Ga₂Al₂As₂O₉ (space group Pbam), free carriers (electrons) by r2SCAN with spin–orbit coupling → Seebeck coefficient at 600 K and a carrier concentration of 1e+18 cm⁻³ -563 μV/K, Seebeck coefficient at 600 K and a carrier concentration of 1e+19 cm⁻³ -366 μV/K, Seebeck coefficient at 600 K and a carrier concentration of 1e+20 cm⁻³ -180 μV/K, Seebeck coefficient at 600 K and a carrier concentration of 1e+21 cm⁻³ -52 μV/K
AlTi4N3 (space group P63/mmc), electrons by HSE06 with spin–orbit coupling → Seebeck coefficient at 600 K and a carrier concentration of 1e+18 cm⁻³ -15 μV/K, Seebeck coefficient at 600 K and a carrier concentration of 1e+19 cm⁻³ -16 μV/K, Seebeck coefficient at 600 K and a carrier concentration of 1e+20 cm⁻³ -18 μV/K, Seebeck coefficient at 600 K and a carrier concentration of 1e+21 cm⁻³ -47 μV/K
Sb2OSe2 (space group C2/m), electrons by HSE06 with spin–orbit coupling → Seebeck coefficient at 600 K and a carrier concentration of 1e+18 cm⁻³ -606 μV/K, Seebeck coefficient at 600 K and a carrier concentration of 1e+19 cm⁻³ -408 μV/K, Seebeck coefficient at 600 K and a carrier concentration of 1e+20 cm⁻³ -211 μV/K, Seebeck coefficient at 600 K and a carrier concentration of 1e+21 cm⁻³ -30 μV/K
Y2ZnPtO6 (space group P21/c), electrons by r2SCAN with spin–orbit coupling → Seebeck coefficient at 600 K and a carrier concentration of 1e+18 cm⁻³ -732 μV/K, Seebeck coefficient at 600 K and a carrier concentration of 1e+19 cm⁻³ -534 μV/K, Seebeck coefficient at 600 K and a carrier concentration of 1e+20 cm⁻³ -338 μV/K, Seebeck coefficient at 600 K and a carrier concentration of 1e+21 cm⁻³ -154 μV/K
HoRh₃C (space group Pm-3m), mobile holes (h⁺) by DFT-HSE06 → Seebeck coefficient at 600 K and a carrier concentration of 1e+18 cm⁻³ 4 μV/K, Seebeck coefficient at 600 K and a carrier concentration of 1e+19 cm⁻³ 5 μV/K, Seebeck coefficient at 600 K and a carrier concentration of 1e+20 cm⁻³ 11 μV/K, Seebeck coefficient at 600 K and a carrier concentration of 1e+21 cm⁻³ 92 μV/K
RbCdAuS2 (space group Pcca), electrons by r2SCAN with spin–orbit coupling → Seebeck coefficient at 600 K and a carrier concentration of 1e+18 cm⁻³ -533 μV/K, Seebeck coefficient at 600 K and a carrier concentration of 1e+19 cm⁻³ -336 μV/K, Seebeck coefficient at 600 K and a carrier concentration of 1e+20 cm⁻³ -157 μV/K, Seebeck coefficient at 600 K and a carrier concentration of 1e+21 cm⁻³ -52 μV/K
Al3O3(PO4) (space group R3m), holes by HSE06 with spin–orbit coupling → Seebeck coefficient at 600 K and a carrier concentration of 1e+18 cm⁻³ 813 μV/K, Seebeck coefficient at 600 K and a carrier concentration of 1e+19 cm⁻³ 615 μV/K, Seebeck coefficient at 600 K and a carrier concentration of 1e+20 cm⁻³ 417 μV/K, Seebeck coefficient at 600 K and a carrier concentration of 1e+21 cm⁻³ 223 μV/K
CsAg(NO₃)₂ (space group C2/m), mobile holes (h⁺) by r2SCAN with spin–orbit coupling (remark: The holes are so heavy that they may hop rather than move in bands, which the calculation assumes) → Seebeck coefficient at 600 K and a carrier concentration of 1e+18 cm⁻³ 829 μV/K, Seebeck coefficient at 600 K and a carrier concentration of 1e+19 cm⁻³ 630 μV/K, Seebeck coefficient at 600 K and a carrier concentration of 1e+20 cm⁻³ 432 μV/K, Seebeck coefficient at 600 K and a carrier concentration of 1e+21 cm⁻³ 231 μV/K